DFT results

GeNi<sub>2</sub>ScZn<sub>2</sub> in No. 191 was studied in PBE, where its density equals 6.84 g/cm³, its energy above competing phases equals 76 meV/atom, its cohesive energy equals 3.70 eV/atom and its states at Fermi level equals 0.49 per eV per atom.
CsF<sub>6</sub>Ta in No. 132 was studied in r2SCAN, where its magnetic moment equals 0.00 μB/atom.
Within PBE, Ba<sub>2</sub>LuO<sub>6</sub>Pa in No. 225 is found to have a density of 7.63 g/cm³, an energy above competing phases of -40 meV/atom and a cohesive energy of 6.69 eV/atom.
Within r2SCAN, As<sub>6</sub>Fe<sub>2</sub>Os in No. 58 is found to have a formation energy of -0.17 eV/atom.
tetragonal Pt2GdGe2 in P4/nmm, tetragonal was studied in r2SCAN, where its mass that the first step takes up as N2 equals 2.0 %.
Within PBEsol, Cd<sub>2</sub>Ga<sub>2</sub>Sm in No. 139 is found to have an energy to lift an f electron into the empty bands, in the Hubbard-I limit of 6.0 eV.
Within r²SCAN+rVV10, CuHgPS<sub>4</sub> in No. 82 is found to have a magnetic moment of 0.00 μB/atom.
Within r²SCAN+U, CoCr<sub>2</sub>O<sub>7</sub> in No. 63 is found to have a formation energy of -1.56 eV/atom.
F<sub>3</sub>Li<sub>2</sub>NaO<sub>3</sub>W in No. 11 was studied in r²SCAN+rVV10, where its calculated band gap equals 4.42 eV.
Within r²SCAN+rVV10, ClHf<sub>3</sub>N<sub>3</sub>Se in No. 166 is found to have a formation energy of -2.04 eV/atom.
Ni<sub>2</sub>S<sub>4</sub>Si in No. 129 was studied in HSE06, where its calculated band gap equals 1.73 eV.
Within HSE06, AlCs<sub>2</sub>F<sub>5</sub> in No. 123 is found to have a calculated band gap of 7.71 eV.
LaSiTe<sub>3</sub> in No. 148 was studied in HSE06, where its calculated least direct gap equals 1.73 eV.
Zn3MnSe4 in P-43m was studied in r²SCAN+rVV10, where its magnetic moment equals 0.00 μB/atom.
BiLi<sub>2</sub>O<sub>3</sub> in No. 5 was studied in DD-r²SCANH with spin-orbit coupling, where its calculated band gap equals 2.43 eV.
Within r2SCAN, C<sub>5</sub>CuFeN<sub>6</sub>O in No. 107 is found to have a density of 1.69 g/cm³, an energy above competing phases of 553 meV/atom and a cohesive energy of 5.25 eV/atom.
Zr3TaC2N2 in R-3m was studied in r2SCAN, where its magnetic moment equals 0.00 μB/atom.
Within G0W0 with the Wannier-Mott model (from r²SCAN), BaNa<sub>2</sub>Se<sub>2</sub> in No. 164 is found to have an energy of the lowest direct exciton by G0W0 and the Bethe-Salpeter equation of 4.20 eV.
ArCsZnCl3 in P21 was studied in r2SCAN, where its density equals 3.02 g/cm³, its energy above competing phases equals 4 meV/atom and its cohesive energy equals 2.50 eV/atom.
Within r2SCAN, PPb<sub>3</sub>Zr<sub>5</sub> in No. 193 is found to have a density of 9.32 g/cm³, an energy above competing phases of -61 meV/atom, a cohesive energy of 5.20 eV/atom and a states at Fermi level of 0.48 per eV per atom.
Within PBE, rutile HfO<sub>2</sub> (no spin) is found to have a formation energy of -3.43 eV/atom. Experiment gives HfO2 (phase not stated) a formation enthalpy of -271.1 kcal/mol (298 K).
AgCl<sub>4</sub>V in No. 43 was studied in r²SCAN+rVV10, where its volume equals 21.8 Å³/atom.
Within r2SCAN, CsCrVF6 in Imma is found to have a volume of 15.8 Å³/atom.
Within r2SCAN, AlCoSi in No. 129 is found to have a volume of 13.6 Å³/atom.